DFT results

[r²SCAN+rVV10] HCl-dosed hydroxylated m-HfO2(001), 7.6 bridging OH/nm² before dosing and 7.6 HCl/nm² adsorbed, 1.05 nm² cell: mean net atomic charge (Bader) before modification, surface O that gains 1 added H neighbours = -1.28 e, mean Bader charge of surface O bonded to 1 added H, after modification = -1.30 e, mean O–Hf back-bond length before modification, for back bonds that stay intact, surface O bonded to 1 of the added H = 1.985 Å, mean d(O–Hf) of intact back bonds, post-modification, surface O with 1 added H = 2.126 Å